Calculated properties

| Crystal | Symmetry | Case | Theory | Remark | Result |
|---|---|---|---|---|---|
| Sc₂TiB₆ | #162 | Lu_Sc defect, 1 out of 12 | PBEsol | - | D(E) averaged from about 0.4 eV below to about 0.4 eV above EF 0.263 states/eV per atom |
| Sc3Si2 | P4/mbm | neutral Sc vacancy (4-fold site), 30-atom cell | HSE06 | - | D(E) averaged from about 0.4 eV below to about 0.4 eV above EF 0.598 states/eV per atom |
| GaSi₂GeC₃N | #6 | - | PBEsol | - | me* 0.45 m₀ |
| ordered In₀.₇₅Ga₀.₂₅As | #160 | neutral V_Ga defect (site 1 of 2), 48-atom supercell, referenced to the pure elements | PBEsol | - | E_form 3.1 eV |
| Ti₄Ta₄C₇N | #12 | closely spaced dopants | r²SCAN+SOC | doubtful: it includes the strain energy of another functional's geometry | pair binding energy (negative = bound) 0.118 eV |
| Hf₂NbAg | #123 | neutral V_Hf defect, supercell size: 32 atoms | r²SCAN | - | D(E) averaged from about 0.4 eV below to about 0.4 eV above EF 0.962 states/eV per atom |
| LaYS3 | P21/m | (110) surface, 10.6 Å film | TASK | - | E_vac − E_VBM 6.1 eV |
| CrSeI | P21/m | sheet, 1 layer | r²SCAN+SOC | - | maximum site-projected spin moment 3.221 μ_B; maximum on-site orbital magnetic moment (absolute value) 0.015 μ_B |
| Y2Ga6As7N | Amm2 | - | PET-MAD-S 1.6 (machine-learned potential) | - | mean atomic volume 22 A^3/atom |
| HgZn₃STe₃ | #38 | (010) facet, slab thickness = 12.7 Å | r²SCAN+rVV10 | - | calculated band gap 0.5 eV |
| Ti₄O₅ | #87 | - | r²SCAN | - | D(E) averaged from about 0.2 eV below to about 0.2 eV above EF 0.429 states/eV per atom |
| Ga₅PAs₂Sb₂ | #119 | (100) facet, slab thickness = 4.1 Å | PBEsol | - | surface formation energy 0.5 J m⁻² |
| VInF₃ | #12 | - | HSE06 | - | magnetization M 0.5 μB per atom |
| Rb₂TcBr₂I₄ | #12 | - | r²SCAN | - | E_f -1.1 eV/atom |
| V7W2Mo2 | C2/m | (100) surface, 5.4 Å film | r²SCAN+SOC | doubtful: it includes the strain energy of another functional's geometry | surface formation energy 3.3 J m⁻² |
| B₂₄AuSi₇ | #1 | intermediate pair configuration | HSE06 | doubtful: it includes the strain energy of another functional's geometry | pair binding energy (negative = bound) -1.236 eV |